Simulation summary

r2SCAN+rVV10 run on hydrogen-covered AlN(0001), neutral P atom on N's site, three in four outer atoms covered by H, A = 1.00 nm² (remark: its k-points omit Γ, so the gap may be too wide) finished: computed gap of the thin slab with its surface states (with P in the fourth atomic layer) = 3.69 eV
HSE06-D3(BJ)//r2SCAN+rVV10 run on amorphous SiO₂ surface with 1.4 free OH/nm², etch step (*O)2SiF2 + HF(g) → (*O)SiF3 + *OH (HF breaking the Si-O back bond; once the site has reacted with 1 HF), 1.45 nm² slab cell, reaction at the Si with starting bonds of 1.58 and 1.58 Å to F and 1.59 and 1.61 Å to O, of which the 1.59 Å one is cleaved (remark: one patch of a glass that a learned potential made; one site of one small amorphous model; the surface is metastable, as it has a lower form) finished: computed gap of the thin slab with its surface states (before the step) = 7.12 eV, highest occupied level of the slab (before the step, relative to vacuum) = -9.14 eV, lowest unoccupied level of the slab (before the step, relative to vacuum) = -2.01 eV
HSE06-D3(BJ)//r2SCAN+rVV10 run on Si(111) with a monolayer of Cl (one on each outermost Si atom), etch step (*Si)3SiCl + H2O(g) → (*Si)2SiCl(OH) + *SiH (H2O breaking the Si-Si back bond), periodic slab with a lateral area of 1.15 nm² (remark: its k-points omit Γ, so the gap may be too wide) finished: computed gap of the thin slab with its surface states (before the step) = 1.76 eV, highest occupied level of the slab (before the step, relative to vacuum) = -6.33 eV, lowest unoccupied level of the slab (before the step, relative to vacuum) = -4.57 eV, computed gap of the thin slab with its surface states (with the products adsorbed) = 1.85 eV
r2SCAN+rVV10 run on bare InAs(110) slab, etch step Cl2(g) → Cl (on 1 As) + Cl (on 1 In) (Cl2 breaking its Cl-Cl bond), periodic slab with a lateral area of 1.57 nm² (remark: its k-points omit Γ, so the gap may be too wide) finished: computed gap of the thin slab with its surface states (before the step) = 1.68 eV, computed gap of the thin slab with its surface states (with the products adsorbed) = 1.63 eV
r2SCAN+rVV10 run on amorphous Si₂N₂O surface with 1.7 NH₂/nm², 3.4 OH/nm² and 3.4 NH/nm², etch step (*N)(*O)2SiF + HCl(g) → (*N)(*O)SiClF + *OH (HCl breaking the Si-O back bond), Si centre, starting bond lengths Si–F 1.59 Å, Si–O 1.62 Å, Si–O 1.62 Å, Si–N 1.70 Å, 1.62 Å bond cleaved, surface area per cell 1.18 nm² (remark: one patch of a glass that a learned potential made; one site of one small amorphous model; the surface is metastable, as it has a lower form) finished: computed gap of the thin slab with its surface states (before the step) = 4.48 eV, computed gap of the thin slab with its surface states (at the transition state) = 4.53 eV
r2SCAN+rVV10 run on β-Si₃N₄(0001) surface with 6.0 F atoms and 6.0 NH groups per nm², etch step H(g) → H (on the site's own Si), with the surface's N-Si parted (the first reaction of H• near the Si-N back bond (to *NH) of (*N)2(*NH)SiF), periodic slab with a lateral area of 1.50 nm² (remark: one edge is a state of the slab's back) finished: computed gap of the thin slab with its surface states (before the step) = 4.59 eV, computed gap of the thin slab with its surface states (with the products adsorbed) = 0.94 eV
HSE06-D3(BJ)//r2SCAN+rVV10 run on (0001̄)-oriented 4H-SiC in which every outermost carbon atom carries one hydrogen atom, etch step (*Si)2CH2 + H(g) → (*Si)CH3 + *Si• (H• breaking the C-Si back bond, from the C side; once the site has reacted with 1 H2), periodic slab with a lateral area of 0.98 nm² (remark: on the hexagonally stacked one of this polytype's two terraces) finished: computed gap of the thin slab with its surface states (before the step) = 3.49 eV, highest occupied level of the slab (before the step, relative to vacuum) = -4.55 eV, lowest unoccupied level of the slab (before the step, relative to vacuum) = -1.06 eV, computed gap of the thin slab with its surface states (at the transition state) = 2.16 eV, computed gap of the thin slab with its surface states (with the products adsorbed) = 1.62 eV
HSE06-D3(BJ)//r2SCAN+rVV10 run on Ge(110) with a monolayer of H (one on each outermost Ge atom), etch step (*Ge)(*GeH)GeF2 → the surface without it + GeF2(g) (GeF2 leaving; once the site has reacted with 1 HF), periodic slab with a lateral area of 1.36 nm² (remark: its k-points omit Γ, so the gap may be too wide) finished: computed gap of the thin slab with its surface states (before the step) = 2.41 eV, highest occupied level of the slab (before the step, relative to vacuum) = -5.41 eV, lowest unoccupied level of the slab (before the step, relative to vacuum) = -3.01 eV, computed gap of the thin slab with its surface states (at the transition state) = 1.11 eV, computed gap of the thin slab with its surface states (after the step, with any gaseous product gone) = 1.76 eV, highest occupied level of the slab (after the step, with any gaseous product gone, relative to vacuum) = -5.18 eV
HSE06-D3(BJ)//r2SCAN+rVV10 run on +1.5% biaxially strained Si(001)-2×1 with H termination, neutral Sb atom on Si's site, periodic cell with a 2.44 nm² cross section (remark: a state is metallic, and so sensitive to the k-mesh; its electronic state is in doubt; its k-points omit Γ, so the gap may be too wide) finished: computed gap of the thin slab with its surface states (with Sb in the third atomic layer (between the dimer rows)) = 0.10 eV, highest occupied level of the slab (with Sb in the third atomic layer (between the dimer rows), relative to vacuum) = -3.58 eV, lowest unoccupied level of the slab (with Sb in the third atomic layer (between the dimer rows), relative to vacuum) = -3.48 eV, computed gap of the thin slab with its surface states (with Sb in the third atomic layer (under a dimer row)) = 0.12 eV, highest occupied level of the slab (with Sb in the third atomic layer (under a dimer row), relative to vacuum) = -3.62 eV, lowest unoccupied level of the slab (with Sb in the third atomic layer (under a dimer row), relative to vacuum) = -3.50 eV
HSE06-D3(BJ)//r2SCAN+rVV10 run on bare wurtzite ZnO(10-10), etch step *ZnBr + *O + HBr(g) → *ZnBr-Br + *O-H, where Br is shared with Zn (HBr splitting its H-Br bond; once the site has reacted with 1 HBr), 1.34 nm² cell finished: computed gap of the thin slab with its surface states (before the step) = 2.54 eV, highest occupied level of the slab (before the step, relative to vacuum) = -6.87 eV, lowest unoccupied level of the slab (before the step, relative to vacuum) = -4.33 eV, computed gap of the thin slab with its surface states (with the products adsorbed) = 2.55 eV